According to DFT-r2SCAN, ZnRh3Ti4 in P4/mmm has a volume per atom of 15.0 Å^3/atom.